DFT results

Crystal, Space group, Case, measured, Functional, Remark, Result
Ca2LaRuO6, "Pc, no. 7", -, -, r2SCAN, without LO-TO splitting, highest phonon wavenumber at q = 0 (without LO–TO splitting) 701 1/cm
AgAl3As2Se2, "P-4m2, no. 115", -, -, r2SCAN, -, heat of formation -0.7 eV/atom
Gd3YV4O16, "C222, no. 21", "temperature: 300, grain: 20, mass of: Y, mass: 157.2", -, "Boltzmann equation in r2SCAN+U, with Y's mass set to 157.2", without scattering by spins, "lattice thermal conductivity along the b axis at room temperature (BTE, r2SCAN+U) with the atomic mass of one element modified 6.65 W m-1 K-1; κph ∥ c (300 K, phonon BTE, r2SCAN+U, mass of one atomic species changed) 6.42 W m-1 K-1; mean LTC at room temperature and 20 nm grain size from BTE calculations in r2SCAN with a Hubbard U correction after changing one element's atomic mass 3.14 W m-1 K-1"
NaZn2AlS4, "I-42m, no. 121", -, -, r2SCAN, -, total magnetic moment per atom 0.0 μB per atom
LiMnP2O7, "P2_1, no. 4", -, -, r2SCAN+U, -, total magnetic moment per atom 0.4 μB per atom
defect chalcopyrite HgIn2Te4, I-4, -, "density 6.3 g/cm³ (defect chalcopyrite, structure assignment uncertain)", r2SCAN, -, crystallographic density Dx 6.15 g/cm^3; formation energy with respect to competing phases -16 meV per atom; atomisation energy per atom 2.46 eV/atom
Cs2Ce2Te5, "Cmce, no. 64", -, -, r2SCAN+rVV10, -, crystallographic density Dx 5.75 g/cm^3; formation energy with respect to competing phases 98 meV per atom; atomisation energy per atom 3.94 eV/atom
LiAlSi, "F-43m, no. 216", -, -, Boltzmann equation in r2SCAN, -, "wave-like tunneling fraction of the lattice thermal conductivity at room temperature from the Boltzmann transport equation with r2SCAN 6.73 %; r2SCAN Boltzmann-transport lattice thermal conductivity anisotropy (highest/lowest direction) at room temperature 1.00; smallest eigenvalue of the κL tensor at room temperature (r2SCAN-BTE) 4.58 W m-1 K-1; r2SCAN Boltzmann-equation mean phonon linewidth relative to frequency at room temperature 5.73 %; r2SCAN BTE lattice thermal conductivity at room temperature, averaged over x, y and z 4.58 W m-1 K-1"
CaZnSn2As4, "I-4, no. 82", (213) facet, -, r2SCAN+rVV10, -, surface energy 0.6 J/m2
MnF3, "C2/c, no. 15", -, "density 3.701 g/cm³ (monoclinic, VF3 type, powder, 291 K, X-ray diffraction)", r2SCAN+U, -, crystallographic density Dx 3.67 g/cm^3; formation energy with respect to competing phases -82 meV per atom
SmPd2Ge, Pnma, (211) surface, -, r2SCAN, -, surface energy 1.2 J/m2
BaSiO3, R-3m, -, -, HSE06, -, computed band-gap energy 5.4 eV
BiAl(BO3)2, C2, -, -, r2SCAN0, -, total magnetic moment per atom 0.0 μB per atom
chalcopyrite CuInSe2, -, -, formation enthalpy -200 kJ/mol, r2SCAN, -, heat of formation -0.6 eV/atom
Cu2ZnGeTe4, "I-4, no. 82", -, -, HSE06+D3, -, heat of formation -0.2 eV/atom
TlAgHgSe3, "Cm, no. 8", (001) facet, -, r2SCAN+rVV10, -, surface energy 0.4 J/m2
Ta4MoMn, P4/mmm, "(111) surface, no spin", -, r2SCAN, -, surface energy 3.0 J/m2
TiTaSe4, "P2/m, no. 10", -, -, r2SCAN+D4, -, B0 37 GPa
Sr2Ge, "Fm-3m, no. 225", -, -, r2SCAN, -, highest AO figure of merit for longitudinal acoustic waves 66.87 10⁻¹⁵ s³/kg; highest value of the Brillouin figure n⁷p²/(ρv) 1785.6 10⁻⁹ m² s/kg; pressure derivative of the average refractive index (dn/dP) -6.88 10⁻³ per GPa; maximum stress-optic constant C 62.79 per TPa
Mg3Hg2Se5, C2, -, -, r2SCAN+rVV10, -, crystallographic density Dx 5.32 g/cm^3; formation energy with respect to competing phases 34 meV per atom; atomisation energy per atom 3.00 eV/atom
Al2BiAs, I-42d, -, -, HSE06+D3, -, total magnetic moment per atom 0.0 μB per atom
Rb2Ta15O32, "R-3, no. 148", -, -, r2SCAN, -, crystallographic density Dx 8.88 g/cm^3; formation energy with respect to competing phases -12 meV per atom; atomisation energy per atom 7.25 eV/atom; Fermi-level density of states 0.18 per eV per atom
chalcopyrite MgSnAs2, I-42d, -, -, G₀W₀@HSE06 with spin-orbit coupling, -, "E_inv (G0W0, negative for inverted bands) 1.54 eV; energy margin of the class assignment at the G0W0 level 1.54 eV"
YAg4Zn2, "I4/mmm, no. 139", (101) facet, -, r2SCAN, -, surface energy 1.2 J/m2
Fe5Al4, I4/mmm, -, -, r2SCAN, -, heat of formation -0.2 eV/atom
Ga8SbAs7, "F-43m, no. 216", -, -, r2SCAN+rVV10, -, heat of formation -0.4 eV/atom
Bi3In5O12, "Ia-3d, no. 230", -, -, r2SCAN, -, heat of formation -1.5 eV/atom
Y4NiGa3, Pmm2, -, -, r2SCAN, -, total magnetic moment per atom 0.0 μB per atom
Bi3Se4, "R-3m, no. 166", -, -, r2SCAN+rVV10, -, crystallographic density Dx 7.67 g/cm^3; formation energy with respect to competing phases 75 meV per atom; atomisation energy per atom 2.96 eV/atom; Fermi-level density of states 0.373 per eV per atom
SmZrSn, P4/nmm, -, -, r2SCAN, -, B0 74 GPa
CdZnSn2Sb4, "I-4, no. 82", -, -, HSE06+D3, -, computed smallest direct gap 0.56 eV; computed band gap with SOC 0.30 eV; crystallographic density Dx 5.93 g/cm^3; formation energy with respect to competing phases 22 meV per atom
HgBiSb, "R3m, no. 160", -, -, r2SCAN+rVV10, -, crystallographic density Dx 9.08 g/cm^3; atomisation energy per atom 1.95 eV/atom; Fermi-level density of states 0.213 per eV per atom